Calculated properties

Crystal, Symmetry, Method, Remark, Energy relative to the ordered P4322 structure [meV/atom]
zinc-blende SiGe, F-43m, HSE06, doubtful: two programs disagree under PBEsol, 4.975